Calculated properties

We ran r²SCAN+rVV10 on Y3Bi2Se (space group P-3m1) and found that its volume is 28.6 Å^3/atom.
We ran r²SCAN+rVV10 on Li2PdO2 (space group Immm) and found that its κph,a (300 K, r2SCAN BTE) is 40.34 W m-1 K-1, its κL along b at 300 K (r2SCAN, phonon BTE) is 14.45 W m-1 K-1, its c-axis phonon thermal conductivity κph at T = 300 K (Boltzmann transport equation, r²SCAN meta-GGA) is 17.67 W m-1 K-1, its κ-weighted median phonon MFP (r2SCAN, BTE, 300 K) is 45.8 nm, its κL (avg., isotopically pure, 300 K, r2SCAN-BTE) is 25.18 W m-1 K-1 and its relative weight of four-phonon processes in the scattering of heat-conducting phonons at 300 K (r2SCAN Boltzmann transport) is 8.1 %.